VSn₂S₃Se₃ in #156, biaxially strained by -3% in the (0001) plane
functional: PBE+D3(BJ)
N(E) within ~0.2 eV of EF: 0.198 states/eV per atom
spin polarization ratio near the Fermi energy: 50.70 %
largest on-site spin moment: 1.128 Bohr magnetons
total energy per atom referenced to zero strain: 18.46 meV/atom
average in-plane normal stress (+ tensile, − compressive): -4.659 GPa

InAgSn₂O₆ in #121
functional: PBE
N(E) within ~0.2 eV of EF: 0.042 states/eV per atom